Computed values

anatase TiO2 (+0.75% shear strain between [001] and [110]) was studied in vdW-DF-cx, where its strain energy per atom equals -0.101 meV atom⁻¹ and its shear component of the stress tensor equals 0.307 GPa.